Calculated properties

1. reaction Ru(Me-amd)2(CO)2* + H* → Ru(Me-amd)(CO)2* + HMe-amd* on Ru(10-15) precovered with 11.8 H per nm², 1.69 nm² cell, HMe-amd: N,N'-dimethylacetamidine, Me-amd: N,N'-dimethylacetamidinate: harmonic transition-state theory on rev-vdW-DF2 (remark: this method missed its lab check on clean surfaces' barriers; an adsorbed state may be short-lived; the barrier may be far too high, as the path may not begin at the reactant's lowest pose; the barrier may be too low, as DFT didn't follow the whole path; DFT didn't follow the whole path; may be too fast, as any rise to the separated fragments isn't counted) log10 of the forward rate constant in s⁻¹ at 200 °C, per site at unit coverages -10.4, log10 of the forward rate constant in s⁻¹ at 300 °C, per site at unit coverages -6.3, log10 of the forward rate constant in s⁻¹ at 400 °C, per site at unit coverages -3.5
2. the reaction H2O* → OH* + H* on Ir(211) precovered with 1.6 hfac per nm², 1.82 nm² cell, hfac: hexafluoroacetylacetonate: harmonic transition-state theory on rev-vdW-DF2 (remark: this method missed its lab check on clean surfaces' barriers) log10(k1/s⁻¹), forward step, T = 200 °C 4.7, log10(k1/s⁻¹), forward step, T = 300 °C 6.2, log10(k1/s⁻¹), forward step, T = 400 °C 7.4, log10 of the backward rate constant in site⁻¹ s⁻¹ at 300 °C and unit coverages 2.7
3. the reaction Rh(EtCp)(cod)* → Rh(EtCp)* + cod* on Rh(211) precovered with 7.9 O per nm², 1.78 nm² cell, cod: 1,5-cyclooctadiene: harmonic transition-state theory on optB88-vdW//rev-vdW-DF2 (remark: the same calculation in rev-vdW-DF2 missed its lab check on clean surfaces' barriers; the layer rearranges into a higher form than its reference, and a lower one may exist; DFT didn't follow the whole path; may be too fast, as any rise to the separated fragments isn't counted) log10(k1/s⁻¹), forward step, T = 200 °C -2.8, log10(k1/s⁻¹), forward step, T = 300 °C 0.2, log10(k1/s⁻¹), forward step, T = 400 °C 2.3, log10 γ (reaction probability per gas-phase collision with the surface, no blocking by the layer, 300 °C) -2.6
4. the reaction MoO2Cl2* → MoO2Cl* + Cl* on Si-terminated Mo3Si(110) precovered with 11.8 O per nm², 1.35 nm² cell: harmonic transition-state theory on RPBE//rev-vdW-DF2 (remark: the surface itself rearranges; the layer rearranges into a higher form than its reference, and a lower one may exist; it may split as it lands; the layer has a lower arrangement that the search missed; the reactant is unbound in this method, so this means little) log10(k1/s⁻¹), forward step, T = 200 °C 4.3, log10(k1/s⁻¹), forward step, T = 300 °C 5.7, log10(k1/s⁻¹), forward step, T = 400 °C 6.6
5. reaction Zr(MeCp)2(CH3)* → Zr(MeCp)(CH3)* + (MeCp)* on Al-terminated D023-ZrAl3(110): harmonic transition-state theory on optB88-vdW//rev-vdW-DF2 (remark: the same calculation in rev-vdW-DF2 missed its lab check on barriers; the barrier may be far too high, as the path may not begin at the reactant's lowest pose; an earlier saddle may be higher) log10(k1/s⁻¹), forward step, T = 200 °C 3.9, log10(k1/s⁻¹), forward step, T = 300 °C 5.7, log10(k1/s⁻¹), forward step, T = 400 °C 6.9, log10 of the backward rate constant in site⁻¹ s⁻¹ at 300 °C and unit coverages 1.6
6. surface step NH3* + F* → NH2* + HF* on the (111) face of platinum: harmonic transition-state theory on rev-vdW-DF2 (remark: this method missed its lab check on barriers; a lower minimum lies just before the saddle) log10 of the forward rate constant in s⁻¹ at 200 °C, per site at unit coverages 7.6, log10 of the forward rate constant in s⁻¹ at 300 °C, per site at unit coverages 8.5, log10 of the forward rate constant in s⁻¹ at 400 °C, per site at unit coverages 9.1
7. adsorbed MoBr4 reacting with adsorbed Si to give adsorbed MoBr3 plus adsorbed SiBr on the Si-terminated (112) surface of tetragonal MoSi2 precovered with 16.9 Si per nm², surface cell area 1.24 nm²: harmonic transition-state theory on optB88-vdW//rev-vdW-DF2 (remark: the same calculation in rev-vdW-DF2 missed its lab check on clean surfaces' barriers; the surface itself rearranges; the layer rearranges into a lower form than its reference; an adsorbed state may be short-lived; the layer has a lower arrangement that the search missed; may be too fast, as any rise to the separated fragments isn't counted) log10 of the forward rate constant in s⁻¹ at 200 °C, per site at unit coverages 8.8, log10 of the forward rate constant in s⁻¹ at 300 °C, per site at unit coverages 9.5, log10 of the forward rate constant in s⁻¹ at 400 °C, per site at unit coverages 9.9
8. reaction SiH3Cl* → SiH3* + Cl* on Si-terminated NbSi2(10-12) precovered with 3.9 N(CH3)2 per nm², surface cell area 1.53 nm²: harmonic transition-state theory on rev-vdW-DF2 (remark: this method missed its lab check on clean surfaces' barriers; an adsorbed state may be short-lived; the layer rearranges into a higher form than its reference, and a lower one may exist; only an estimate, as no saddle converged) log10(k1/s⁻¹), forward step, T = 200 °C 9.5, log10(k1/s⁻¹), forward step, T = 300 °C 9.7, log10(k1/s⁻¹), forward step, T = 400 °C 9.8
9. reaction O2* → 2 O* on Si-terminated ZrSi2(021) (axes c < a < b): harmonic transition-state theory on RPBE//rev-vdW-DF2 (remark: it probably has a faster way to split; the saddle is mainly another motion than the bond's breaking) log10(k1/s⁻¹), forward step, T = 200 °C 11.8, log10(k1/s⁻¹), forward step, T = 300 °C 12.0, log10(k1/s⁻¹), forward step, T = 400 °C 12.1, log10 of the backward rate constant in site⁻¹ s⁻¹ at 300 °C and unit coverages -28.2, log10 of the reaction probability per gas-surface collision at 300 °C 0.0
10. reaction HF* + O* → OH* + F* on Al/Cu-terminated η2-CuAl(001) (axes b < c < a): harmonic transition-state theory on rev-vdW-DF2 (remark: this method missed its lab check on barriers) log10 of the forward rate constant in s⁻¹ at 200 °C, per site at unit coverages 11.8, log10 of the forward rate constant in s⁻¹ at 300 °C, per site at unit coverages 12.0, log10 of the forward rate constant in s⁻¹ at 400 °C, per site at unit coverages 12.2, log10 of the backward rate constant in site⁻¹ s⁻¹ at 300 °C and unit coverages -2.0
11. the reaction NO* → N* + O* on Si/Ti-terminated Ti5Si3(0001): harmonic transition-state theory on optB88-vdW//rev-vdW-DF2 (remark: the same calculation in rev-vdW-DF2 missed its lab check on barriers; the program warned about an electronic state) log10(k1/s⁻¹), forward step, T = 200 °C 11.8, log10(k1/s⁻¹), forward step, T = 300 °C 12.0, log10(k1/s⁻¹), forward step, T = 400 °C 12.1
12. reaction Mo(Cp)* + H* → Mo* + CpH* on Mo/N-terminated β-Mo2N(001): harmonic transition-state theory on r²SCAN+rVV10//rev-vdW-DF2 (remark: the same calculation in rev-vdW-DF2 missed its lab check on barriers; a lower minimum lies just before the saddle; only an estimate, as no saddle converged) log10 of the forward rate constant in s⁻¹ at 200 °C, per site at unit coverages -5.5, log10 of the forward rate constant in s⁻¹ at 300 °C, per site at unit coverages -2.3, log10 of the forward rate constant in s⁻¹ at 400 °C, per site at unit coverages -0.1